Computed values

- SnGe [F-43m], (110) surface, 4.3 Å film, hydrogen-capped: PET-OMat-S (machine-learned potential) surface energy referenced to the bulk and molecular H₂ 0.322 J/m^2
- CsICl₂ [R3̄m], neutral Cl self-interstitial, 32-atom cell, chemical potentials of the pure elements: SevenNet-0 (machine-learned potential) (remark: doubtful: it relaxed to a cell whose proportions differ from the given one's by over 8%) formation energy 0.1 eV
- hcp Hf, neutral H interstitial, calculated in a cell of 36 atoms: DFT (PBEsol) max. displacement of host atoms 0.081 Å
- MoReS4 [Pm], sheet, 2 layers: PBE+D3(BJ) near-Fermi-level density of states (DOS, window half-width ≈ 0.2 eV) 0.480 states/eV per atom
- PdNiGeSi [Pmn21], As substituting for Si, 1 in 8: DFT (PBEsol) near-Fermi-level density of states (DOS, window half-width ≈ 0.4 eV) 0.338 states/eV per atom
- ordered Ge₀.₄₃₇₅Si₀.₅₆₂₅ [P3m1], As atom occupying a Ge lattice site (site 3 of 7), 14.3% As-doped: DFT (PBE) computed gap between the highest occupied and lowest unoccupied levels 0.000 eV
- SnHfS₃ [Pnma]: HSE06@PBE computed E_gap 1.4 eV
- RbGeCl₃ [P2₁/m]: DFT (PBEsol) mean interatomic distance between germanium and its 3 nearest neighbouring atoms 2.329 Å
- 2H-MoTe₂ [P6₃/mmc], nanosheet, 1L: PET-OMat-S (machine-learned potential) (remark: doubtful: it includes the strain energy of another functional's geometry) E_form -0.3 eV atom⁻¹
- gamma-InSe [R3m], sheet, 2 layers: PBE+D3(BJ) CBM effective mass 0.15 m_0
- ordered Ge₀.₅Si₀.₅O₂ [Cmmm], (010) surface, film 6.1 angstroms in thickness: DFT (PBEsol) electron affinity (EA) 5.4 eV
- Sn₄Ge₃ [C2/m], (001) surface, film 6.1 angstroms in thickness: optB88-vdW computed E_gap 0.0 eV